Simulation summary

With SevenNet-0 (machine-learned potential), we obtain for ScPd4Au in F-43m a Hill shear modulus of 37.22 GPa, a Young's modulus (Voigt–Reuss–Hill average) of 102.7 GPa, a C11 of 173.5 GPa, a C12 of 126.4 GPa, a C44 of 50.56 GPa and a VRH Poisson's ratio of 0.380.
Calculations on zinc-blende gallium monophosphide with DFT (PBEsol) yield a Hill shear modulus of 53.54 GPa, a Young's modulus (Voigt–Reuss–Hill average) of 132.9 GPa, a C11 of 135.5 GPa, a C12 of 60.44 GPa and a C44 of 67.95 GPa. In experiments on it, the shear modulus is 58 GPa (zincblende, isotropic polycrystal average), the Young's modulus is 140 GPa, the C11 is 140.5 GPa (298 K), the C12 is 62.5 GPa (cubic, single crystal) and the C44 is 70.5 GPa (single crystal, 298 K).
Calculations on ZrMo2Si6 in C222 with DFT (PBEsol) yield a Hill shear modulus of 139.0 GPa, a Young's modulus (Voigt–Reuss–Hill average) of 334.3 GPa, a VRH Poisson's ratio of 0.203, a polycrystalline longitudinal elastic wave velocity vl of 7.957 km/s, a polycrystalline shear wave velocity of 4.860 km/s and a θD from elastic constants of 660.5 K.
Calculations on Ta4AlW5 in P4/mmm with PET-OMAD-S (machine-learned potential) yield a Hill shear modulus of 71.79 GPa, a Young's modulus (Voigt–Reuss–Hill average) of 195.0 GPa, a C11 of 305.8 GPa, a C12 of 199.0 GPa, a C13 of 175.2 GPa and a C33 of 355.4 GPa.
Calculations on Ta3Ir in Pm-3n with PET-OMAD-S (machine-learned potential) yield a Hill shear modulus of 116.2 GPa, a Young's modulus (Voigt–Reuss–Hill average) of 299.6 GPa, a C11 of 451.0 GPa, a C12 of 129.7 GPa, a C44 of 93.37 GPa and a VRH Poisson's ratio of 0.289.
Calculations on FeCo2In4 in I4/mmm with MACE-MPA-0 (machine-learned potential) yield a Hill shear modulus of 44.33 GPa, a Young's modulus (Voigt–Reuss–Hill average) of 114.9 GPa, a C11 of 129.9 GPa, a C12 of 73.16 GPa, a C13 of 75.06 GPa and a C33 of 142.4 GPa.
Calculations on LiAlSi in F-43m with DFT (PBEsol) yield a Hill shear modulus of 53.52 GPa, a Young's modulus (Voigt–Reuss–Hill average) of 126.3 GPa, a C11 of 127.7 GPa, a C12 of 34.78 GPa, a C44 of 58.82 GPa and a highest zone-center phonon frequency of the computed cell of 408.1 cm-1.
Calculations on BeCu2SnS4 in I-42m with DFT (PBEsol) yield a Hill shear modulus of 35.00 GPa, a Young's modulus (Voigt–Reuss–Hill average) of 92.23 GPa, a C11 of 112.8 GPa, a C12 of 71.39 GPa, a C13 of 68.55 GPa and a C33 of 115.1 GPa.
With PET-OMAD-S (machine-learned potential), we obtain for Rh2As in Fm-3m a Hill shear modulus of 68.51 GPa, a Young's modulus (Voigt–Reuss–Hill average) of 183.7 GPa, a C11 of 338.3 GPa, a C12 of 118.8 GPa, a C44 of 49.48 GPa and a VRH Poisson's ratio of 0.341.
With DFT (PBEsol), we obtain for Ba3TiZr2O9 in P-3m1 a Hill shear modulus of 102.0 GPa, a Young's modulus (Voigt–Reuss–Hill average) of 254.4 GPa, a C11 of 301.3 GPa, a C12 of 99.42 GPa and a C13 of 104.1 GPa.
Calculations on SrCa3Au4As4 in C2/m with DFT (PBEsol) yield a Hill shear modulus of 32.98 GPa, a Young's modulus (Voigt–Reuss–Hill average) of 85.06 GPa, a highest zone-center phonon frequency of the computed cell of 212.8 cm-1, a VRH Poisson's ratio of 0.290, a polycrystalline longitudinal elastic wave velocity vl of 3.726 km/s and a polycrystalline shear wave velocity of 2.027 km/s.
Calculations on Au2GeO3 in Cc with MACE-MPA-0+D3(BJ) (machine-learned potential) yield a Hill shear modulus of 14.20 GPa, a Young's modulus (Voigt–Reuss–Hill average) of 39.39 GPa, a VRH Poisson's ratio of 0.387, a polycrystalline longitudinal elastic wave velocity vl of 2.881 km/s, a polycrystalline shear wave velocity of 1.239 km/s and a θD from elastic constants of 167.6 K.
With PET-MAD-S 1.6 (machine-learned potential), we obtain for CdSnPAs in I2_12_12_1 a Hill shear modulus of 24.82 GPa, a Young's modulus (Voigt–Reuss–Hill average) of 65.10 GPa, a VRH Poisson's ratio of 0.311, a polycrystalline longitudinal elastic wave velocity vl of 4.172 km/s, a polycrystalline shear wave velocity of 2.184 km/s and a θD from elastic constants of 242.8 K.
With PET-MAD-S 1.6 (machine-learned potential), we obtain for BaZn2AlGe in Imm2 a Hill shear modulus of 37.97 GPa, a Young's modulus (Voigt–Reuss–Hill average) of 92.20 GPa, a VRH Poisson's ratio of 0.214, a polycrystalline longitudinal elastic wave velocity vl of 4.310 km/s, a polycrystalline shear wave velocity of 2.600 km/s and a θD from elastic constants of 306.6 K.
Calculations on NbWRu6Si4 in I4/mmm with SevenNet-l3i5 (machine-learned potential) yield a Hill shear modulus of 58.56 GPa, a Young's modulus (Voigt–Reuss–Hill average) of 162.6 GPa, a highest zone-center phonon frequency of the computed cell of 364.2 cm-1, a formation energy referenced to the P4/mmm phases of WRu3Si2 and NbRu3Si2 of -26.59 meV atom⁻¹, a VRH Poisson's ratio of 0.389 and a polycrystalline longitudinal elastic wave velocity vl of 5.693 km/s.
With DFT (PBEsol), we obtain for Rb3WO3F3 in R3 a Hill shear modulus of 12.78 GPa, a Young's modulus (Voigt–Reuss–Hill average) of 33.89 GPa, a C11 of 55.31 GPa, a C12 of 30.20 GPa and a C13 of 24.79 GPa.